Formula & Symmetry & Theory & Remark & Mixing enthalpy with respect to P-62m FeNiAs and P-62m FeNiSb [meV atom⁻¹] \\
\hline
Fe3Ni3Sb2As & P-6 & SevenNet-0 (machine-learned potential) & not the ground state; doubtful: the cell and its end members may not have kept one structure & -44.55 \\